DFT-PBEsol gives fcc La (space group Fm-3m) (+1% biaxial strain in the (001) plane) a product of resistivity and electron mean free path in the ab plane of 6.958 10⁻¹⁶ Ω m², a ρλ figure of merit for c-axis transport of 6.968 10⁻¹⁶ Ω m² and a mean in-plane stress (negative in compression) of 0.552 GPa.